compound	system	method	remark	anharmonic wavenumber (Morse estimate) [cm-1]
amorphous Si3N4 surface terminated with 4.3 NH2 and 4.3 NH groups per nm²	band of the symmetric N-H stretch of weakly hydrogen-bonded NH2 bonded to Hf and Si (mixed with the symmetric N-H stretch of weakly hydrogen-bonded NH2 bonded to Si; one mode per cell) at the reacting site after the step N-H* + HfCl4 → N-HfCl3* + HCl, cell covering 1.2 square nanometres	r2SCAN+rVV10	such values missed their lab check in r2SCAN+rVV10; one small patch, and a learned potential made the glass; the product may have lower forms; rough for a hydrogen-bonded group	3292